DFT results

With r²SCAN+rVV10, we obtain for a top Zn atom (originally bonded to 5 F) carrying 1 THF on (110) ZnF$_2$ surface (1.65 nm² supercell) a Bader charge on Zn of 1.52 e, a Σq_Bader over the ligands of 0.11 e, a distance the Zn atom is displaced outwards of 0.14 Å, a shortest Zn–surface bond length of 2.03 Å and a number of surface bonds retained by the Zn atom of 5.
With r²SCAN+rVV10, we obtain for an interstitial Zn atom in BiSbTe$_3$ [P2/m] (alloy with ordered site occupancies) a Q$_{Bader}$(Zn), q = +2 of 0.57 e and a Q$_{Bader}$(Zn), q = 0 of 0.44 e.